First-principles data

K2Cu3Ge5O14 (space group No. 2) by r²SCAN+U -> maximum atomic magnetic moment μ_max 0.71 Bohr magnetons, saturation magnetic polarisation Js 0.00 T, energetic preference for ferromagnetism over the lowest-lying alternative ordering -2 meV per magnetic atom
magnesium metaborate (space group No. 15) by DFT (r2SCAN) -> density 3.34 g cm⁻³, formation energy with respect to competing phases 41 meV/atom, cohesive energy (E_coh) 6.33 eV atom⁻¹
zinc-blende cobalt mononitride, (111) facet, spin polarization neglected by DFT (PBEsol) -> γ_surf 1.3 J/m^2
PrGeO (space group No. 166), (10-17) facet by r²SCAN+rVV10 -> γ_surf 1.1 J/m^2
La7Pb3O2 (space group No. 65) by DFT (r2SCAN) -> middle principal plasma frequency normalised by the highest 0.88, planar-surface αs 46 %, visible light transmission (VLT) at 200 nm film thickness 0.00 %, plasmonic quality factor −ε1/ε2 at 555 nm 0.00, R(555 nm) 49 %, 555 nm reflectivity contrast between light polarizations 4 points
Ca2V3O8 (space group No. 12) by r²SCAN+U with independent particles and r²SCAN+U's gap, at long wavelengths -> Δn(ω→0) in the IPA 0.451, zero-frequency IPA refractive index n(0) 2.33
NdFe2Al (space group No. 51) by DFT (r2SCAN) -> ΔEf -0.2 eV atom⁻¹
KBa2Bi3O9 (space group No. 164) by DFT (r2SCAN) -> density 7.51 g cm⁻³, formation energy with respect to competing phases -2 meV/atom, cohesive energy (E_coh) 4.26 eV atom⁻¹, N(EF) 0.09 per eV per atom
gadolinium niobate (space group No. 15) by DFT (r2SCAN) -> density 6.85 g cm⁻³, formation energy with respect to competing phases -113 meV/atom, cohesive energy (E_coh) 7.05 eV atom⁻¹
MgP2 (space group No. 33), temperature: 300 by hybrid DFT (HSE06) -> lattice thermal conductivity (LTC) along the highest-LTC direction, HSE06-BTE, 300 K 16.08 W/mK, mean phonon thermal conductivity κph at 300 K for isotopically pure material (Boltzmann transport, HSE06) 13.77 W/mK, relative contribution of four-phonon processes to the scattering of heat-carrying modes at 300 K, from the Boltzmann transport equation with HSE06 7.3 %, phonon mean-free-path at a normalised accumulated thermal conductivity of 0.5 at 300 K (Peierls–Boltzmann equation, HSE06) 133.9 nm, κL along a at 300 K (HSE06, BTE) 11.70 W/mK, HSE06-BTE κl ∥ b at 300 K 13.08 W/mK
Ti6IrAu (space group No. 200), (110) facet by DFT (r2SCAN) -> γ_surf 2.2 J/m^2
Fe2GeO5 (space group No. 58), temperature: 300 by Boltzmann equation in r²SCAN+U (remark: without scattering by spins) -> orientation-averaged phonon thermal conductivity at T = 300 K from r²SCAN+U Boltzmann transport calculations 5.83 W/mK, smallest principal value of the r2SCAN+U lattice thermal conductivity tensor at 300 K 4.17 W/mK, maximum-to-minimum directional phonon thermal conductivity ratio at 300 K from r²SCAN+U 1.68
Pd5CuP (space group No. 123) by DFT (r2SCAN) -> net spin moment 0.0 μB/atom
KGeIO6 (space group No. 149) by hybrid DFT (HSE06) -> net spin moment 0.0 μB/atom
Ca2RuGa3 (space group P63/mmc) by DFT (r2SCAN) -> V/N 19 A^3/atom
Zn2Ge3O8 (space group No. 212) by r²SCANh -> ΔEf -1.8 eV atom⁻¹
BaNb7O9 (space group P4/mmm) by DFT (PBEsol) -> resistivity of a square wire of width 8 nm at 300 K 44.2 micro-ohm cm
TaReSi (space group No. 189) by r²SCAN+rVV10 -> ΔEf -0.5 eV atom⁻¹
Th5As4Se (space group No. 71) by DFT (r2SCAN) -> ρph(300 K) along the best-conducting direction (r2SCAN) 18.27 micro-ohm cm, ratio of the largest to the smallest principal resistivity calculated with r2SCAN 1.09, r2SCAN electron-phonon resistivity at 77 K in the Ziman approximation 3.88 micro-ohm cm, phonon-limited temperature coefficient of resistivity α (r2SCAN, 300 K) 0.347 % per K, Drude relaxation time at 300 K (r2SCAN) 10.1 fs, Drude plasma frequency calculated with r2SCAN 5.01 eV
indium antimonate (space group No. 14) by DFT (r2SCAN) -> net spin moment 0.0 μB/atom
CaAgSn (space group No. 187) by DFT (PBEsol) -> ΔEf -0.6 eV atom⁻¹
Ti4AgIn (space group No. 65) by Meep, on r²SCAN -> contrast of the reticle's dense line/space pattern 92.4 %, best focus (BF) difference between two pitches on the photomask 11.7 nm
YAuO3 (space group No. 57) by hybrid DFT (HSE06) -> calculated band-gap energy 3.8 eV
Cu2HgIn2 (space group P4/mbm) by DFT (r2SCAN) -> ΔEf 0.1 eV atom⁻¹
sodium plumbite (space group No. 60), (100) facet by r²SCAN+rVV10 -> E_vac − E_VBM 4.6 eV
kesterite copper zinc germanium sulfide (space group No. 82) by r²SCAN's bands fitted to HSE06's (with spin-orbit coupling) -> Eg of the adopted band structure in HSE06 with spin-orbit interaction 2.16 eV
RuBe4 (space group No. 87), (121) facet by DFT (r2SCAN) -> γ_surf 2.2 J/m^2
KAlSb4 (space group No. 62) by hybrid DFT (HSE06) -> net spin moment 0.0 μB/atom
BaCoO2 (space group No. 152) by Boltzmann equation in r²SCAN+U (remark: without scattering by spins) -> κ_lat anisotropy ratio (max/min) at 300 K from BTE calculations using r2SCAN with a Hubbard U correction 1.15, minimum over directions of the lattice thermal conductivity κl at 300 K from Boltzmann transport using r2SCAN with a Hubbard U correction 2.49 W/mK, average lattice thermal conductivity at 300 K (r2SCAN+U) 2.61 W/mK
NaGeSbO5 (space group No. 15), (100) facet by r²SCAN+rVV10 -> E_vac − E_VBM 6.9 eV
SrCdSnSe4 (space group No. 40) by r²SCAN+rVV10 -> shear modulus 18 GPa, Young's modulus (Y) 46 GPa
baddeleyite-type NbON (space group P21/c), (11-1) surface by r²SCAN+rVV10 -> γ_surf 1.6 J/m^2